When H2 adsorbed on hydroxylated monoclinic ZrO2(-111), with 4.5 bridging OH per nm², carrying the product of Mo(C6H6)2 → Mo(C6H6)* + C6H6 (1.33 nm² surface unit cell) is calculated with r2SCAN+rVV10 (remark: the precursor's own reaction is doubtful), the shortest adsorbate–surface H–Zr distance (H of the adsorbate, Zr of the surface) is 3.29 Å and the net molecular charge in the adsorbed state (Bader partitioning) is -0.01 e.